First-principles data

Ni4YB (P6/mmm, No. 191) was studied in TASK (remark: not checked against measurements), where its ballistic conductance per area (across the (0001) plane) equals 0.628 ×10¹⁵ S/m², its ballistic conductance per area (across the (10-10) plane) equals 0.327 ×10¹⁵ S/m², its ballistic conductance per area (across the (11-20) plane) equals 0.330 ×10¹⁵ S/m², its ballistic conductance per area (across the (10-11) plane) equals 0.476 ×10¹⁵ S/m² and its ballistic conductance per area (mean over all planes) equals 0.470 ×10¹⁵ S/m².
A15 BiNb3 (DFT-r2SCAN optimised crystal structure) was studied in r²SCAN, where its ballistic conductance per area (across the (001) plane) equals 0.199 ×10¹⁵ S/m², its ballistic conductance per area (across the (110) plane) equals 0.209 ×10¹⁵ S/m² and its ballistic conductance per area (across the (111) plane) equals 0.215 ×10¹⁵ S/m².